Calculations on Rhᵢ in β-trisilicon tetranitride (P6₃/m) (charge +2, spin 1/2, about Ci symmetry, nucleus: Rh with 6 N at 2.29 to 2.49 Å, part of the defect and with the most spin) with r²SCAN on HSE06 geometries (remark: transition-metal guests' couplings missed their lab check; the orbital term is left out, and may be large) yield an isotropic ¹⁰³Rh hyperfine coupling a of 58.8 MHz and an anisotropic ¹⁰³Rh hyperfine constant b (A∥ = a + 2b) of -17.8 MHz.